## MnNi4Al2Ge in No. 166
DFT-r2SCAN results
volume: 11.9 Å³/atom

## CuInHfS3 in No. 63
DFT-r2SCAN results
volume: 20.9 Å³/atom